First-principles data

[r2SCAN] LaMgCu2Ga2 in P-3m1: interband ε2 (0.5 eV) = 50, interband ε2 (0.75 eV) = 50, interband ε2 (1 eV) = 31, interband ε2 (1.25 eV) = 21, interband ε2 (1.5 eV) = 18, interband ε2 (2 eV) = 12
[r2SCAN+rVV10] Ba2Pd2Bi in C2/c, monoclinic: interband ε2 (3 eV) = 9.8, interband ε2 (5 eV) = 6.4
[r2SCAN] Ti4Pd3Zn2 in P-3m1, trigonal: interband ε2 (3 eV) = 12, interband ε2 (5 eV) = 11
[r2SCAN] VWAl in Cmcm, orthorhombic: interband ε2 (3 eV) = 19, interband ε2 (5 eV) = 13